{"formula": "Zr2IrNi3Si4", "sg": "P-4m2", "case": "neutral Ir vacancy, 40-atom cell", "xc": "DFT-PBEsol", "density of electronic states g(E) within roughly 0.4 eV on either side of the Fermi level [states/eV per atom]": 0.398}
{"formula": "Cr1 Pd4", "sg": "I4/m, tetragonal", "case": "(001) facet, 5.8-Å-thick slab", "xc": "HSEsol", "remark": "not the ground state; doubtful: it includes the strain energy of another functional's geometry", "surface energy per unit area [J/m2]": 1.68}
{"formula": "NiCu4Ag2Zn", "sg": "P4/mmm", "xc": "MACE-MPA-0 (machine-learned potential)", "VRH shear modulus G [GPa]": 40.13, "isotropic Young's modulus in the Voigt–Reuss–Hill (VRH) scheme [GPa]": 107.8, "elastic tensor component C11 [GPa]": 180.8, "elastic tensor component C12 [GPa]": 57.16, "elastic tensor component C13 [GPa]": 104.6, "elastic tensor component C33 [GPa]": 135.6}
{"formula": "SrCuInSe3", "sg": "P21/m", "case": "(001) surface, 17.0 Å film", "xc": "DFT-PBEsol", "work function Φ [eV]": 5.04}
{"formula": "Co1 Cu3 Ni1", "sg": "R3m, rhombohedral", "case": "(11-20) facet, 6.2-Å-thick slab", "xc": "MACE-MPA-0 (machine-learned potential)", "surface energy per unit area [J/m2]": 1.90}
{"formula": "VSn2Se6", "sg": "R-3", "case": "sheet, 2 layers", "xc": "DFT (LDA)", "remark": "doubtful: the cells may differ in a second way, such as a distortion that only some of them made, so their differences needn't come from the stated change", "density of electronic states g(E) within roughly 0.2 eV on either side of the Fermi level [states/eV per atom]": 0.275}
{"formula": "Ga1 Rh2 V1", "sg": "I4/mmm, tetragonal", "xc": "SOGGA", "net magnetization [Bohr magnetons per atom]": 0.10}
{"formula": "Co5 Fe3 Pd2", "sg": "P3m1, trigonal", "case": "Al_Fe (site 3 of 3), 16.7% Al-doped", "xc": "DFT-HSE06", "remark": "doubtful: the cell isn't fully relaxed", "density of electronic states g(E) within roughly 0.4 eV on either side of the Fermi level [states/eV per atom]": 0.356, "degree of spin polarisation around E_F [%]": -36.57, "net spin magnetic moment per cell [Bohr magnetons]": 37.19, "largest local spin magnetic moment μ_spin [Bohr magnetons]": 3.425}
{"formula": "Ag1 Nb1 O7 Se2", "sg": "Cmcm, orthorhombic", "case": "Sb_Se, substituted fraction x = 1/8", "xc": "optB88-vdW", "net spin magnetic moment per cell [Bohr magnetons]": 1, "largest local spin magnetic moment μ_spin [Bohr magnetons]": 0.231}
{"formula": "C1 Si2 Sn1", "sg": "Fmm2, orthorhombic", "case": "(100) facet, 5.5-Å-thick slab", "xc": "DFT-PBEsol", "E_vac − E_VBM [eV]": 4.78}
{"formula": "Sr2GeO4", "sg": "Fddd", "case": "In substituting for Ge, 1 in 4", "xc": "DFT-r2SCAN", "cell parameter a [Å]": 6.680, "lattice parameter b [Å]": 10.66, "cell parameter along the c axis [Å]": 12.99, "average bond length at the dopant site (4 nearest neighbors) [Å]": 2.023, "lattice volume change on a per-atom basis [%]": 3.071}
{"formula": "CdS", "sg": "Cm", "xc": "DFT-HSE06", "cell parameter a [Å]": 7.221, "lattice parameter b [Å]": 4.168, "cell parameter along the c axis [Å]": 13.79, "density [g/cm^3]": 4.695, "mean NN distance [Å]": 2.550, "average distance from Cd to its 4 nearest neighbors [Å]": 2.551, "experimental value": "CdS (greenockite, P63mc): density = 4.8 g/cm³ (specific gravity of mineral)"}